compound & symmetry & case & theory & remark & result & experiment \\
\hline
LaLuSc2O6 & Imm2 & Mg substituting for Sc, 1 in 6 & HSE06 hybrid DFT & doubtful: the run may have ended in a false, metastable or unconverged electronic or spin state & calculated largest E$_{g}$ near the Fermi energy 4.799 eV; calculated HOMO-LUMO energy gap ΔE$_{HL}$ 0.000 eV & - \\
Be2SnGeP4 & I-4 & Si substituting for Ge, 1 in 4 & DD-r2SCANH & - & calculated largest E$_{g}$ near the Fermi energy 1.674 eV; calculated HOMO-LUMO energy gap ΔE$_{HL}$ 1.674 eV & - \\
Hf2ZrS2Se4 & P3m1 & - & r2SCAN+rVV10 & - & calculated largest E$_{g}$ near the Fermi energy 0.672 eV; calculated HOMO-LUMO energy gap ΔE$_{HL}$ 0.672 eV & - \\
monoclinic InGa$_{3}$As$_{4}$ & Pm, #6 & $\mathrm{Al_{Ga}}$ (site 1 of 3), 1 of 12 replaced & HSE06 hybrid DFT & - & calculated largest E$_{g}$ near the Fermi energy 0.899 eV; calculated HOMO-LUMO energy gap ΔE$_{HL}$ 0.899 eV & In0.25Ga0.75As (alloy, F-43m): band gap = 1.18 eV (film, strained on GaAs, optical measurement) \\
NiRhF6 & R-3 & - & HSEsol & doubtful & calculated largest E$_{g}$ near the Fermi energy 1.839 eV & - \\
monoclinic Be$_{2}$ZnSe$_{3}$ & Cc, #9 & $\mathrm{As_{Se}}$ (site 1 of 3), 1 of 18 replaced & HSE12 & - & calculated largest E$_{g}$ near the Fermi energy 2.494 eV; calculated HOMO-LUMO energy gap ΔE$_{HL}$ 0.975 eV; total spin magnetic moment of the cell 0.999 Bohr magnetons; highest spin magnetic moment among all atomic sites 0.288 Bohr magnetons & - \\
rhombohedral BiAlO3 & R3c & Ga substituting for Al, 1 in 8 & HSE06 hybrid DFT & - & calculated largest E$_{g}$ near the Fermi energy 4.248 eV; calculated HOMO-LUMO energy gap ΔE$_{HL}$ 4.248 eV & - \\
In5Al2Sb7 & Cm & - & RS-DDH & - & calculated largest E$_{g}$ near the Fermi energy 0.473 eV; calculated HOMO-LUMO energy gap ΔE$_{HL}$ 0.473 eV & - \\
rhombohedral InGaP$_{2}$ & R3m, #160 & neutral $\mathrm{V_{P}}$ (site 7 of 8), periodic cell with 48 atoms & HSE06 hybrid DFT & - & calculated largest E$_{g}$ near the Fermi energy 0.364 eV; calculated HOMO-LUMO energy gap ΔE$_{HL}$ 0.000 eV & undoped InGaP2 (phase not stated): band gap = 1.86 eV (lattice-matched to GaAs; varies with ordering) \\
InAl3As4 & I212121 & neutral Li interstitial, 32-atom cell & optB86b-vdW & - & calculated largest E$_{g}$ near the Fermi energy 1.276 eV; calculated HOMO-LUMO energy gap ΔE$_{HL}$ 0.000 eV & - \\
In3Ga4AlN8 & P3m1 & neutral In vacancy (site 1 of 3), 48-atom cell & HSE06 hybrid DFT & doubtful & calculated largest E$_{g}$ near the Fermi energy 0.375 eV; calculated HOMO-LUMO energy gap ΔE$_{HL}$ 0.375 eV & - \\
Pb4SSe2Te & R3m & neutral Se-on-Te antisite, 32-atom cell & DSH+SOC & doubtful: the cells may differ in a second way, such as a distortion that only some of them made, so their differences needn't come from the stated change & calculated largest E$_{g}$ near the Fermi energy 0.228 eV; calculated HOMO-LUMO energy gap ΔE$_{HL}$ 0.228 eV & - \\